First-principles data

B in a substitutional position at the Σ5 (210)[001] symmetric tilt grain boundary of diamond-type Si, q = -1, boundary area per solute 0.99 nm² by HSE06 (remark: not checked against measurements; no finite-size charge correction) → minimum segregation energy over all sites, relative to a substitutional site in bulk Si (negative if bound) -0.17 eV